Computed values

Crystal  Case  Method  Length of the C–O bond [Å]  d(C–C) [Å]  Adsorbate–substrate bond distance d(C–Rh) [Å]  Height relative to the topmost heavy atom of the surface before adsorption [Å]
bare Rh(111)  C atom (bonded to O and 2 C, and to Rh of the surface) of intact adsorbed acetone, coverage 1.01 per nm²  r2SCAN+rVV10  1.39  1.51  2.09  2.0